- bare anatase TiO2(101), surface Ti atom (bonded to 5 O, and to I of the adsorbate; 0.8 Å below the adsorbate-free surface's top heavy atom) beside reacted SiH2I2 (split into H2ISi (on O and Ti) and I (on Ti)), coverage 0.86 per nm²: r2SCAN ΔSCF on r2SCAN+rVV10 geometries (remark: its lab check passed, but had no case like this; other products may be lower; less sure for a transition metal in a compound) initial-state component of the Ti 2p3/2 binding energy shift with respect to the substrate line -0.33 eV